Computed values

1. Cs₂ZnZr₂F₁₂·6H₂O in #14: DFT (r2SCAN) nearest-neighbour O–H distance 0.97 angstrom, nearest-neighbour H–F distance 1.67 angstrom, nearest-neighbour Zr–F distance 1.98 angstrom, nearest-neighbour Zn–O distance 2.10 angstrom, nearest-neighbour Cs–F distance 2.97 angstrom
2. KPbRhO₄ in #74: DFT (r2SCAN) nearest-neighbour Rh–O distance 2.01 angstrom, nearest-neighbour Pb–O distance 2.30 angstrom, nearest-neighbour K–O distance 2.43 angstrom
3. YAl₂Ge₂ in #164: DFT (r2SCAN) nearest-neighbour Al–Ge distance 2.52 angstrom, nearest-neighbour Y–Ge distance 3.00 angstrom
4. Ba₃IrCl₂ in #12: r2SCAN+rVV10 nearest-neighbour Ba–Ir distance 3.02 angstrom, nearest-neighbour Ba–Cl distance 3.20 angstrom
5. Hf₂Ni₆Pt in #12: DFT (r2SCAN) Ni–Ni nearest-neighbor distance 2.30 angstrom, nearest-neighbour Ni–Pt distance 2.43 angstrom, nearest-neighbour Hf–Ni distance 2.70 angstrom
6. C8H8F6N2O4S2 in Cc: r2SCAN+rVV10 nearest-neighbour C–H distance 1.07 angstrom, nearest-neighbour C–F distance 1.33 angstrom, nearest-neighbour C–N distance 1.33 angstrom, C–C nearest-neighbor distance 1.36 angstrom, nearest-neighbour O–S distance 1.44 angstrom
7. Fe₄Al₁₁ in #2: DFT (r2SCAN) nearest-neighbour Fe–Al distance 2.33 angstrom
8. KAuS in #63: r2SCAN+rVV10 nearest-neighbour Au–S distance 2.32 angstrom, nearest-neighbour K–S distance 3.19 angstrom
9. GdZnGe in #194: DFT (r2SCAN) nearest-neighbour Zn–Ge distance 2.48 angstrom, nearest-neighbour Gd–Zn distance 2.96 angstrom, nearest-neighbour Gd–Ge distance 3.06 angstrom
10. PuFe₂Si₂ in #12: DFT (r2SCAN) nearest-neighbour Fe–Si distance 2.36 angstrom, nearest-neighbour Pu–Si distance 3.05 angstrom
11. Co₃ZnAl₂ in #123: DFT (r2SCAN) nearest-neighbour Co–Al distance 2.43 angstrom, nearest-neighbour Co–Zn distance 2.47 angstrom
12. PbBi₂Se₂S₂ in #166: r2SCAN+rVV10 nearest-neighbour Bi–Se distance 2.84 angstrom, nearest-neighbour Pb–S distance 2.95 angstrom
13. Ca2RhPd3Ga4 in P-4m2: DFT (r2SCAN) nearest-neighbour Pd–Ga distance 2.48 angstrom, nearest-neighbour Rh–Ga distance 2.48 angstrom, nearest-neighbour Ca–Pd distance 3.24 angstrom
14. Sc₃InO in #63: DFT (r2SCAN) nearest-neighbour Sc–O distance 2.06 angstrom, nearest-neighbour Sc–In distance 3.01 angstrom
15. Zr₆IrP₂ in #189: DFT (r2SCAN) nearest-neighbour Zr–Ir distance 2.65 angstrom, nearest-neighbour Zr–P distance 2.79 angstrom
16. MgPd₈Al₂ in #71: DFT (r2SCAN) nearest-neighbour Pd–Al distance 2.55 angstrom, nearest-neighbour Mg–Pd distance 2.66 angstrom, Pd–Pd nearest-neighbor distance 2.66 angstrom